{"compound": "Au(C2H5NO2)(OH)(H2O)2²⁺ (aq)", "system": "square planar, singlet, ligand bound by 1 amine N, protonated at carboxyl O; ligand, in any protonation state: glycinate", "method": "B3LYP-D4/C-PCM with 12 explicit outer waters", "remark": "a structure keeps a stray imaginary mode", "⟨r(Au–N_amine)⟩ [Å]": 2.037, "average Au–OH bond length [Å]": 1.971, "mean bond length ⟨Au–Ow⟩ [Å]": 2.035, "number of solute–outer water hydrogen bonds with the solute as donor": 6, "hydrogen-bond number NHB (donor: outer waters, acceptor: solute)": 3}